When H$_{3}$O⁺-assisted Si–O scission of Si(NHSiH$_{3}$)(OSiH$_{3}$)(OH)-OSiH$_{3}$ (SiON cluster model) by HF in water (associative reaction path, 1 M etchant as a preformed complex, 3 added explicit waters) is calculated with r2SCAN-D4/SMD//B3LYP-D4 (remark: this method missed its lab check), the Gibbs energy of the reactant complex relative to the separated reactants (25 °C) is 18.7 kJ/mol, the Gibbs energy of the first transition state relative to the separated reactants (Si-F forms and H transfer, 25 °C) is 31.8 kJ/mol, the Gibbs energy of the intermediate relative to the separated reactants (adduct, 25 °C) is -6.0 kJ/mol, the Gibbs energy of the second transition state relative to the separated reactants (Si-O breaks and H transfer, 25 °C) is 41.3 kJ/mol and the Gibbs energy of the product complex relative to the separated reactants (25 °C) is 16.3 kJ/mol. When an O atom (bonded to 2 In and 2 Zn; 3.49 Å from the defect) at an O vacancy (charge 0; the missing O was bonded to 3 In and 1 Zn; nearest metals In at 1.8 Å, Zn at 1.8 Å, In at 2.5 Å, In at 3.1 Å and Zn at 3.6 Å) in amorphous In-Ga-Zn-O (In:Ga:Zn = 4:2:3) is calculated with HSE06 on r2SCAN geometries (remark: such values missed their lab check; a learned potential made the glass), the quadrupole coupling C_Q of ¹⁷O is -2.56 MHz. When gaseous Ta(NtBu)H2 (name: (tert-butylimido)dihydridotantalum) is calculated with r2SCAN-D4//ωB97X-D3(BJ) (remark: not checked against measurements), the vertical ionization energy is 7.38 eV, the adiabatic ionization energy is 6.98 eV and the vertical electron affinity is 0.65 eV. We ran r2SCAN+rVV10 on the reaction SiH2(g) → SiH2* (addition to dangling bonds; one Si atom bonds to the bare site) at a bare Si atom on otherwise H-covered (0001) surface of 4H-SiC (H on an adjacent Si, 0.98 nm² surface cell) (remark: not checked against measurements; a structure isn't fully relaxed) and found that its reaction energy (from the separated reactants to the product) is -2.79 eV. We ran DD-PBE0 on HSE06 geometries on vanadium (V, which isn't a vacancy) on Si's site in α-quartz SiO2 (P3221) (charge 0, spin 1/2, about C2 symmetry, nucleus: O with 1 Si at 1.61 Å and 1 V at 1.77 Å, 1.77 Å from the atom with the most spin, mean of 2 alike) and found that its isotropic ¹⁷O hyperfine coupling a is 4.62 MHz, its axial ¹⁷O hyperfine coupling b (A∥ = a + 2b) is -6.18 MHz, its quadrupole coupling eQVzz/h of ¹⁷O is -3.75 MHz and its net spin on the atom (in its Voronoi cell) is 0.018 electrons. When Fe substituting for Ti in anatase TiO$_{2}$ (charge +1, spin 3/2, about D2d symmetry, nucleus: O with 1 Fe at 1.86 Å and 2 Ti at 2.01 to 2.02 Å, 1.86 Å from the atom with the most spin, mean of 4 alike) is calculated with DFT-HSE06 (remark: a lower, rearranged state exists), the isotropic ¹⁷O hyperfine coupling a is -4.76 MHz, the axial ¹⁷O hyperfine coupling b (A∥ = a + 2b) is 5.11 MHz, the quadrupole coupling eQVzz/h of ¹⁷O is -6.46 MHz, the field-gradient asymmetry η is 0.23, the net spin on the atom (in its Voronoi cell) is 0.018 electrons and the net s spin on the atom (in its PAW sphere) is 0.001 electrons. When interstitial F in t-HfO$_{2}$ is calculated with DD-RSH-CAM (remark: a lower state may be missing; this method missed its lab check), the transition level above valence band (+4/+3) is 1.58 eV, the transition level below conduction band (+4/+3) is 5.74 eV, the transition level above valence band (+3/+1) is 2.25 eV, the transition level below conduction band (+3/+1) is 5.07 eV, the transition level above valence band (+1/-1) is 2.76 eV and the transition level below conduction band (+1/-1) is 4.56 eV. When a complex of C substituting for O and F substituting for O in beta-Ga$_{2}$O$_{3}$ (C2/m, no. 12) (charge 0, spin 1/2, on the O site with 3 Ga at a mean 1.91 Å and the O site with 3 Ga at a mean 1.87 Å, about C1 symmetry, nucleus: F with 2 Ga at 1.89 to 2.14 Å, part of the defect, 2.99 Å from the atom with the most spin) is calculated with DD-PBE0 on HSE06 geometries (remark: this charge is never the stable one), the isotropic ¹⁹F hyperfine coupling a is 12.9 MHz, the axial ¹⁹F hyperfine coupling b (A∥ = a + 2b) is 7.71 MHz and the net spin on the atom (in its Voronoi cell) is 0.005 electrons.